transition-state theory on r²SCAN+rVV10 predicts that the reaction O-H* + Mo(NtBu)2(NMe2)2 → O-Mo(NtBu)2(NMe2)* + HNMe2 (Mo(NtBu)2(NMe2)2 = bis(tert-butylimido)bis(dimethylamido)molybdenum) on amorphous WO3, OH coverage 4.1 nm⁻² (native WOx model) (1.46 nm² surface unit cell, gas-phase pressure of 10 Pa) (remark: not checked against measurements; a structure isn't fully relaxed; an upper limit; one patch of a glass that a learned potential made; other bonds change too; the product isn't quite the equation's) has a Arrhenius activation energy of desorption of the gaseous product (250 °C) of 1.33 eV, a log10 of the prefactor of desorption of the gaseous product in s⁻¹ (250 °C) of 19.9 and a log10 of the rate constant of desorption of the gaseous product in s⁻¹ (250 °C) of 7.1.
r²SCAN+rVV10 gives the reaction Ru(tmm)(CO)3 → Ru(tmm)(CO)2* + CO (Ru(tmm)(CO)3 = tricarbonyl(trimethylenemethane)ruthenium) at a full inhibitor layer of HCOOH (bound by HCOOH + NH2* → CHO2* + NH3; 4.3 per nm²), less one molecule per cell, on amorphous Si3N4 with 4.3×10¹⁴ cm⁻² NH2 and 4.3×10¹⁴ cm⁻² NH (1.16 nm² surface unit cell) (remark: an unconfirmed saddle; one patch of a glass that a learned potential made; the slab has a lower form) a Bader charge of the reacting N atom at the transition state of -1.93 e, a Bader charge of the reacting Ru atom at the transition state of 0.86 e and a Bader charge of the reacting C atom at the transition state of 1.11 e.
r²SCAN+rVV10 gives Zr on W's site in free-standing monolayer 2H-WS2 (remark: not checked against measurements) a formation energy when neutral (from hcp Zr and bcc W) of -0.64 eV.
HSE06 on r²SCAN geometries gives an O atom (bonded to 2 Ga and 1 Zn; 2.89 Å from the defect) at an O vacancy holding one H (charge +1; as H on metal; the missing O was bonded to 2 Ga and 1 Zn; nearest metals Ga at 1.8 Å, Zn at 2.3 Å, Ga at 2.3 Å, Zn at 3.1 Å and Ga at 3.1 Å) in amorphous indium gallium zinc oxide with an atomic ratio of In:Ga:Zn = 1:3:6 (remark: such values missed their lab check; a learned potential made the glass) a quadrupole coupling C_Q of ¹⁷O of 5.62 MHz.
PBE0-D3(BJ) gives the gas-phase reaction Zr(OMe)4(SMe2) → Zr(OMe)4 + Me2S a Zr-S distance to the leaving ligand in the reactant of 2.930 Å, a total Wiberg-Mayer bond order to the leaving ligand of 0.24, a relaxed force constant of the bond that breaks of 29 N/m, a Bader charge on the leaving ligand in the reactant of 0.06 e and an electronic dissociation energy to unrelaxed fragments of 69 kJ/mol.
r²SCAN on r²SCAN+rVV10 geometries gives the reaction Si-O + NH3 → Si-NH2 + H-O of one molecule with one Si-O bond in organosilicate glass (SiCOH) with one methyl group to each Si (modelled as Si22C22O33H66) (at one 1.63 Å bond picked as typical, with the attacked Si bonded to 3 O and 1 C, and the leaving O to 2 Si at an angle of 133° to the bond) (remark: barely checked against measurements; the glass is a bond-switching model; probably about 0.2 eV too low, to judge by coupled cluster on molecules) a transition-state energy (relative to the free gas and the empty glass) of 1.76 eV and an activation barrier (from the molecule's lowest state beside the bond) of 1.71 eV.
PBEsol ΔSCF on r²SCAN+rVV10 geometries gives an N atom (in C6H20AlN3; bonded to H, 2 C and Al) of reacted Al(NMe2)3 (turned into C6H20AlN3 (with H2 from the slab, on O)) on OH-terminated amorphous SiO2 (4.1 OH nm⁻²) (θ = 0.69 nm⁻²) (remark: not checked against measurements; one small patch, and a learned potential made the glass; the surface is metastable, as it has a lower form; other products may be lower) a core-level N 1s binding-energy shift (relative to N bonded to 2 C and Al in gaseous Al(NMe2)3) of 3.11 eV.
ωB97M-V/SMD//B3LYP-D4 predicts that the aqueous cleavage of the Si-C bond of Si(OH)3-CH2Cl (a cluster model of a low-k film, as made or after a plasma) by HF2⁻ (3 added explicit waters, c(etchant) = 1 mol/L, along the associative path) (remark: this method missed its lab check) has a Gibbs energy of the reactant complex relative to the separated reactants (25 °C) of 7.6 kJ/mol, a Gibbs energy of the first transition state relative to the separated reactants (Si-F forms and H transfer, 25 °C) of 48.9 kJ/mol, a Gibbs energy of the intermediate relative to the separated reactants (adduct, 25 °C) of 34.1 kJ/mol, a Gibbs energy of the second transition state relative to the separated reactants (Si-C breaks and 3 H transfers, 25 °C) of 128.2 kJ/mol and a Gibbs energy of the product complex relative to the separated reactants (25 °C) of -93.7 kJ/mol.
ωB97M-V/C-PCM//B3LYP-D4 predicts that the aqueous cleavage of the Si-O bond of Si((CH2)3NH2)(OH)2-OSiH3 (a cluster model of a low-k film or a silane's monolayer) by water (extra explicit H2O: 3, medium: pure water, mechanism: associative) (remark: this method missed its lab check; the change with temperature is unreliable) has a log10 of the Eyring rate per bond in s⁻¹ (80 °C, in pure water) of 2.0 and a log10 of the Eyring rate per bond in s⁻¹ (160 °C, in pure water) of 2.4.
rev-vdW-DF2 gives HF on an otherwise clean Cu(100) surface (molecular adsorbate, areal density 0.99 nm⁻²) (remark: the same calculation in r2SCAN+rVV10 missed its lab check) an adsorption energy (negative if bound) of -0.18 eV.
HSE06-D3(BJ)//r²SCAN+rVV10 predicts that the etch step NF3(g) → F (on 1 Mg) + NF2 (on 3 Mg and 1 O) (NF3 breaking its N-F bond) on bare MgO(100) (1.41 nm² cell) has a theoretical gap of the thin slab with its surface states (before the step) of 4.86 eV, a highest occupied level of the slab (before the step, relative to vacuum) of -6.12 eV, a lowest unoccupied level of the slab (before the step, relative to vacuum) of -1.26 eV, a theoretical gap of the thin slab with its surface states (at the transition state) of 2.96 eV and a theoretical gap of the thin slab with its surface states (with the products adsorbed) of 4.56 eV.
DFT (r2SCAN) gives an extra Cu atom in OSG (SiCOH) in which one quarter of the bridges are CH2 (average of the lowest-energy sites of the cells) (remark: not checked against measurements; the glass is a bond-switching model; an electronic state is unsure; inside a band) a transition level above valence band (+2/+1) of -0.71 eV.
HSE06 on r²SCAN geometries gives an H atom (of a hydroxyl; nearest O at 0.975 and 1.82 Å; its O has Ga at 1.93 Å (which has 5 O), In at 2.33 Å (4 O)) at interstitial H (charge -1; as a hydroxyl; nearest metals Ga at 2.5 Å, Ga at 2.6 Å, Zn at 2.6 Å, In at 2.8 Å and Ga at 2.8 Å) in amorphous indium gallium zinc oxide with an atomic ratio of In:Ga:Zn = 1:2:1 (remark: such values missed their lab check, which had only other elements; a learned potential made the glass; it may ionize in a larger cell; metals trap two of the electrons, and in HSE06 such forms are almost never as stable as charge +1) a quadrupole coupling C_Q of ²H of 0.256 MHz and a field-gradient asymmetry η of 0.04.
r²SCAN on HSE06 geometries predicts that W(Hf) in monoclinic hafnia (space group No. 14) (spin-1 center in the -2 charge state, symmetry close to C1) (remark: this charge is never the stable one) has a net spin on all the Hf atoms of 0.06 electrons, a net spin on all the O atoms of 0.44 electrons and a net spin on all the W atoms of 1.50 electrons.
r²SCAN on r²SCAN+rVV10 geometries predicts that H_O at the 180° domain wall on (010) in polar orthorhombic Hf0.5Zr0.5O2 (space group Pca2_1) (with the tetragonal pattern reversed and the polar layers in register, which is locally Pbca, cations ordered in planes that alternate along c, charge +1, defect at (0.25, 0.25, 0.25) of the non-polar parent's cell, 4-fold O site, one defect per 53 Å² of wall) (remark: not checked against measurements; uncorrected for its images' field, which can attract the wall) has a binding energy to the wall (positive if they attract) of -0.007 eV and a size of its energy difference between the two domains of 0.005 eV.
harmonic transition-state theory on optB88-vdW//rev-vdW-DF2 predicts that MoO2Cl2(ads) → MoO2Cl(ads) + Cl(ads) on Mo(110) at a Cl precoverage of 5.3 nm⁻² (1.12 nm² surface supercell) (remark: the same calculation in rev-vdW-DF2 missed its lab check on clean surfaces' barriers; the layer rearranges into a higher form than its reference, and a lower one may exist; an adsorbed state may be short-lived; it may split as it lands; may be too fast, as any rise to the separated fragments isn't counted) has a log10 of the forward rate constant in s⁻¹ (200 °C) of 10.7, a log10 of the forward rate constant in s⁻¹ (300 °C) of 11.1 and a log10 of the forward rate constant in s⁻¹ (400 °C) of 11.3.
HSE06 ΔSCF on r²SCAN geometries predicts that Al(Ga) in β-gallium(III) oxide (space group No. 12) (charge 0, on the Ga site with 6 O at 1.94 to 2.07 Å, atom: O with 2 Ga at 1.84 to 1.95 Å and 1 Al at 1.88 Å, 1.9 Å from the defect) (remark: such values missed their lab check) has a core-level O 1s binding-energy shift (relative to the same site in the perfect crystal) of -0.01 eV and a core-level O 1s binding-energy shift (relative to the mean over O's sites in the perfect crystal) of -0.24 eV.
RPBE//r²SCAN+rVV10 predicts that the reaction PH2* → PH* + H* (decomposition of an adsorbed fragment; the group's H moves to a surface Ge atom that is two bonds from its site, and its P atom bonds to a surface Ge atom that is two bonds from its site) at the two atoms of one dimer (Ge-PH2 and Ge-H) on otherwise uncovered germanium (001) surface with 2×1 periodicity (surface cell area 2.56 nm²) (remark: r2SCAN+rVV10 missed its lab check on barriers; a bare dimer is flat rather than buckled in some state; a spin crossing wasn't calculated) has an activation barrier of 1.40 eV and a reverse barrier of 0.62 eV.
transition-state theory on r²SCAN+rVV10 gives RuO4 adsorbed on a full inhibitor layer of butanal (bound by butanal → C4H7O* + ½ H2; 3.8 per nm²), less one molecule per cell, on clean (0001) surface of ruthenium (1.57 nm² surface unit cell) (remark: not checked against measurements; with estimated vibrations) a Arrhenius activation energy of molecular desorption (250 °C) of 4.32 eV, a log10 of the prefactor of molecular desorption in s⁻¹ (250 °C) of 17.7, a log10 of the rate constant of molecular desorption in s⁻¹ (150 °C) of -33.7, a log10 of the rate constant of molecular desorption in s⁻¹ (250 °C) of -23.9 and a log10 of the rate constant of molecular desorption in s⁻¹ (350 °C) of -17.2.
DFT-LDA gives zincblende Al0.75Sc0.25N with 6.25% Hf and 2.08% charge-compensating vacancies on the cation sublattice (relaxed lattice parameters and positions (zero stress), one Al32Sc12Hf3N48 SQS, no configurational averaging) (remark: not checked against measurements) a lattice constant a of 4.499 Å.
PBE0-D3(BJ) predicts that gaseous Ru(acac)2(CO)2 (acac: acetylacetonate) has a dipole moment of 3.40 D, a HOMO energy of -6.37 eV, a theoretical HOMO-LUMO gap of 5.15 eV, a zero-point energy of 643.9 kJ/mol and a standard entropy at 298 K of 626 J/(mol K).
hybrid DFT (HSE06) gives P(Al) in w-aluminum nitride (charge -3, spin 1/2, about C1 symmetry, nucleus: Al with 4 N at 1.85 to 1.90 Å, 4.67 Å from the atom with the most spin) (remark: this charge is never the stable one; the isotropic part lacks core polarization) a principal ²⁷Al hyperfine value (smallest in size) of 10.8 MHz, a principal ²⁷Al hyperfine value (middle in size) of 11.0 MHz and a principal ²⁷Al hyperfine value (largest in size) of 14.3 MHz.
r²SCAN-D4//ωB97X-D3(BJ) gives the gas-phase DEA reaction GaBrI + e⁻ → GaI + Br⁻ (remark: not checked against measurements) a thermochemical threshold energy at 0 K of -1.42 eV.
HSE06 on r²SCAN geometries predicts that a Zn atom (bonded to 3 O; to 4 O without the defect; 1.68 Å from the defect) at an O vacancy (charge 0; the missing O was bonded to 1 In and 3 Zn; nearest metals Zn at 1.7 Å, In at 1.9 Å, Zn at 1.9 Å, Zn at 2.2 Å and Zn at 3.0 Å) in amorphous In-Zn oxide (In:Zn = 1:3) (remark: such values missed their lab check; a learned potential made the glass; it may ionize in a larger cell) has a quadrupole coupling C_Q of ⁶⁷Zn of 16.9 MHz.
DFT (r2SCAN) gives an O atom (neighbours Ga at 1.83 Å (which has 3 O), Zn at 1.99 Å (4 O), Zn at 2.17 Å (5 O), Zn at 2.29 Å (5 O); 2.86 Å from the defect) at an O vacancy (charge +1; the missing O was bonded to 1 Ga and 3 Zn; nearest metals Ga at 1.5 Å, Zn at 1.9 Å, Zn at 2.2 Å, Zn at 2.3 Å and Zn at 3.4 Å) in a-GaZnO (Ga:Zn = 1:5) (remark: not checked against measurements; a learned potential made the glass; this form is never the stable one in HSE06) an isotropic ¹⁷O hyperfine coupling of -35.1 MHz, a principal ¹⁷O hyperfine value (smallest in size) of -21.2 MHz, a principal ¹⁷O hyperfine value (middle in size) of -21.3 MHz and a principal ¹⁷O hyperfine value (largest in size) of -63.0 MHz.
RPBE predicts that a single Ru adatom on W(110) with Ru in a quarter of its top layer (remark: not checked against measurements; the added element's arrangement is assumed) has a hopping diffusion barrier in the easiest direction of 0.993 eV.
DFT (r2SCAN) predicts that the Ti_Al–F_Al pair (with F off-center) in aluminum (Al) (space group No. 225) (108-site cell, d_pair = 4.19 Å, site-to-site distance 2.82 Å, no host neighbors in common, CN(F–Al) = 3) (remark: this method missed its lab check on indium's pairs in Cu and Ag; may include binding to the vacancy beside F; the interaction reaches far, so further shells and periodic images may matter) has a binding energy (positive if they attract) of -0.180 eV.
ωB97M-V//r²SCAN+rVV10 predicts that Si(OEt)4 adsorbed on bare amorphous InGaZnO4 (coverage 0.86 per nm², reacted: split into SiC6H15O3 (on O and Zn) and C2H5O (on Zn), 1 Si-O bond opened) (remark: not checked against measurements; one small patch, and a learned potential made the glass; other products may be lower) has a reactive adsorption energy from the gas (negative if exothermic) of -3.32 eV.
DFT-LDA gives a 3-layer stack of WSi2N4 in AbBcBbA BcCaCcB AbBcBbA stacking (sites lettered from the bottom, anions in capitals) (remark: not checked against measurements) a mean electrostatic potential at layer 2's atoms minus layer 1's (from the bottom) of 136.8 mV and a mean electrostatic potential at layer 3's atoms minus layer 2's (from the bottom) of -136.8 mV.
r²SCAN on HSE06 geometries gives the (Al(Zn)–V(Zn)) defect complex in zincite (zinc(II) oxide) (charge +1, spin 1, about Cs symmetry, nucleus: Zn with 4 O at 1.94 to 2.00 Å, 2.0 Å from the atom with the most spin, mean of 2 alike, the higher in isotropic coupling's size of 2 such) (remark: the isotropic part lacks core polarization) an isotropic ⁶⁷Zn hyperfine coupling a of -10.6 MHz and an axial ⁶⁷Zn hyperfine coupling b (A∥ = a + 2b) of -1.26 MHz.
harmonic transition-state theory on RPBE//rev-vdW-DF2 gives Cl* + NH3* → HCl* + NH2* on Al-terminated RuAl(100) (remark: a lower minimum lies just before the saddle) a log10 of the forward rate constant in s⁻¹ (200 °C, per site at unit coverages) of -4.2, a log10 of the forward rate constant in s⁻¹ (300 °C, per site at unit coverages) of -1.3 and a log10 of the forward rate constant in s⁻¹ (400 °C, per site at unit coverages) of 0.7.
DFT-LDA gives t-HfO2:Er (P42/nmc) with 6.25% Er on the cation sublattice and 1.56% charge-compensating V_O on the O sublattice (relaxed lattice parameters and positions (zero stress), one Hf30Er2O63 SQS, no configurational averaging) (remark: the same calculation in r2SCAN+rVV10 missed its lab check) an energy relative to the polar Pca21 phase of 26.8 meV per formula unit.